At the RPBE ΔSCF on r²SCAN+rVV10 geometries level, a surface Ir atom (bonded to 9 Ir, and to N of the adsorbate; 1.1 Å below the adsorbate-free surface's top heavy atom) beside intact adsorbed NMe3 on (2×2)-O_fcc/Ir(111) at θ_O = 0.25 (surface coverage 0.98 nm⁻²) (remark: its lab check passed, but had no case like this) shows an Ir 4f7/2 core-level binding energy relative to EF (calibrated against one experimental peak) of 60.38 eV and a XPS chemical shift of Ir 4f7/2 from the substrate component of -0.43 eV.